Within r2SCAN meta-GGA, a (11-21)-oriented hexagonal Zr3Ru3Ge2B surface (P-62m, #189) is found to have a r²SCAN adsorption energy of F of -2.021 eV.
Nb16O (P4/mmm) (no spin) was studied in r2SCAN meta-GGA, where its density ρ equals 8.41 g/cm³, its E_coh equals 6.46 eV/atom and its DOS at the Fermi level equals 1.134 per eV per atom.
A cobalt interstitial (Co(i)) in monoclinic SrAl2O4 was studied in r2SCAN meta-GGA, where its Co binding energy (one added atom) equals -4.10 eV, its volume occupied by a single inserted Co atom equals 7.8 Å^3 and its net spin moment change of the simulation cell after inserting one cobalt atom equals 1 μ_B.
Within HSE06 hybrid DFT, monoclinic Cd2TeO5 (C2/c, #15) is found to have a theoretical smallest direct band-gap energy E_g,dir of 2.25 eV.